a-HfO2 slab with 6.7 surface OH per nm², reaction [C2H5O]* + MoCl5 → Cl* + [C2H5O]MoCl4 at a full inhibitor layer of ethanol (bound by EtOH + OH* → C2H5O* + H2O; 5.9 per nm²), cell footprint 1.19 nm²; r2SCAN+rVV10 (remark: not checked against measurements; one patch of a glass that a learned potential made); ΔE_rxn (separated reactants → adsorbed products) -1.45 eV; E(separated products) − E(separated reactants) -0.57 eV
a-InGaZnO (In:Ga:Zn = 1:3:2), H atom (neighbours Ga at 1.76 Å (which has 4 O), In at 1.94 Å (4 O); nearest O at 2.50 and 2.62 Å; H at 2.20 Å) at an O vacancy holding two H (charge 0; as two H on metals; the missing O was bonded to 2 In and 1 Ga; nearest metals In at 1.8 Å, Ga at 1.8 Å, In at 2.3 Å, Ga at 3.1 Å and Ga at 3.2 Å); r2SCAN meta-GGA (remark: such values missed their lab check, which had only other elements; a learned potential made the glass); ²H quadrupole coupling constant C_Q 0.039 MHz; η_Q 0.75
gas-phase electron-impact dissociative ionization e + V(OH)4 → V(OH)3⁺ + OH + 2e; B2GP-PLYP-D3(BJ)//ωB97X-D3(BJ) (remark: not checked against measurements); minimum energy thermochemically required for the reaction at 0 K 11.39 eV
interstitial-type O defect near the boundary of non-crystalline Al2O3 on non-crystalline InGaZnO4, 2.3 Å into the amorphous Al2O3 from interface 1, bonded to 1 Al + 1 In + 1 O at charge +1, bonded to 2 Al + 1 In at charge -2; r2SCAN meta-GGA (remark: one site in one model; includes a wider rearrangement of the stack; the defect moves or rebonds away from this site; not converged with the cell's size; the same calculation in HSE06 missed its lab check); effective U for charge state 0 0.57 eV; effective U for charge state -1 0.10 eV
C54 TiSi2, molybdenum replacing titanium; RPBE (remark: not checked against measurements); defect relaxation volume -3.1 Å^3; biaxial strain coefficient of the formation energy, (001) plane, tensile strain positive 41 meV/%; slope of defect formation energy vs. axial tensile strain, uniaxial stress in the [100] direction 19 meV/%
α-cristobalite SiO2(101) surface with 4.9 single silanols/nm², etch step (*O)2(*S)SiF + HF(g) → (*O)2SiF2 + *SH (HF breaking the Si-S back bond; S in place of one of the site's O neighbours), computational cell spanning 1.63 nm² in the surface plane; r2SCAN+rVV10; newly formed Si–F bond distance in the product state 1.57 angstrom; newly formed S–H bond distance in the product state 1.34 angstrom
gas-phase dissociative electron attachment e⁻ + Hf(NH2)3(NMe2) → Hf(NH2)2(NMe2)⁻ + NH2; PBE0-D3(BJ)//ωB97X-D3(BJ) (remark: not checked against measurements); minimum energy thermochemically required for the reaction at 0 K 4.25 eV
4H-SiC (space group #186), carbon divacancy, 4H polytype, charge +2, on the C site with 4 Si at 1.89 Å and the C site with 4 Si at 1.88 to 1.90 Å, atom: Si with 2 C at 1.94 Å and 1 Si at 2.40 Å, 1.4 Å from the defect; r2SCAN meta-GGA (remark: the vacancy's electrons may be shared out unevenly); Si Bader charge q (ground state) 1.08 e; change in Si Bader charge relative to the perfect crystal -1.65 e
elementary step *Al(CH3CH(CH2)CH3)2F → *Al(CH3CH(CH2)CH3)2 + *F over the Al-terminated Al3Ta (110) facet; harmonic transition-state theory on r2SCAN+rVV10//rev-vdW-DF2 (remark: the same calculation in rev-vdW-DF2 missed its lab check on barriers); log10 of the forward rate constant in s⁻¹ at 200 °C 5.2; log10 of the forward rate constant in s⁻¹ at 300 °C 6.7; log10 of the forward rate constant in s⁻¹ at 400 °C 7.7; log10 of the backward rate constant in site⁻¹ s⁻¹ at 300 °C and unit coverages 12.8; log10 of the reactive uptake coefficient per gas-surface collision at T = 300 °C 0.0
adsorbate-free CoSi2(111) cut to expose an intact Si-Co-Si sandwich layer, C atom (bonded to 3 H and C) of intact adsorbed EtOH, at a coverage of 0.91/nm²; r2SCAN on r2SCAN+rVV10 geometries; ground-state QTAIM charge of C 0.03 e
pyridine adsorbed on TiN(111), with a full layer of NH in the places of the next N, molecular adsorption, coverage 1.08 nm⁻²; r2SCAN+rVV10 (remark: not checked against measurements; an idealized termination); adsorption energy, negative when adsorption is favourable -0.47 eV
GaN (space group #186), ordered alloy formed by replacing 1 out of every 2 Ga atoms with In, wurtzite, charge-neutral GaInN2 supercell, space group P3m1, In occupying entire (0001) planes, uniaxial tension along [0001], other stress components relaxed; DFT (PBEsol) (remark: not checked against measurements; earlier instabilities weren't tested); ideal tensile strength (first maximum of the true stress) 29.2 GPa; engineering strain at the peak of the tensile stress–strain curve 15 %; change in ideal tensile strength relative to the pure host -13.1 %
the aqueous reaction H2O2 + GeH(OH)3 → H2O + Ge(OH)4, undissociated molecules at 1 mol/L in pure water, no explicit solvent; ωB97M-V/SMD//B3LYP-D4 (remark: checked against only a few measurements); Gibbs free energy of reaction at 25 °C -372.4 kJ mol⁻¹; electronic reaction energy -389.8 kJ mol⁻¹
gaseous ZnCpEt, name: (cyclopentadienyl)(ethyl)zinc; ωB97X-D3(BJ); zero-point energy 4.050 eV
Cu (space group #225), aluminum diffusion by exchange with a vacancy, substituting for Cu, as a complex with a vacant Cu site; r2SCAN meta-GGA; net atomic charge of Al from Bader analysis, lowest-energy state 1.70 e; local magnetic moment on Al in the most stable configuration 0.0 μ_B; defect-induced volume change upon relaxation, lowest-energy state -1.2 Å^3; shortest Al-Cu distance in the lowest-energy state 2.51 angstrom
BN (space group #216), iron replacing boron, defects of charge +1 at 1 × 10²⁰ cm⁻³, no scattering by free electrons or holes; r2SCAN + T-matrix and Boltzmann transport (remark: this method missed its lab check on dopants that give free carriers); lattice thermal conductivity at 300 K with defect scattering from the mass difference only 379 W/(m·K)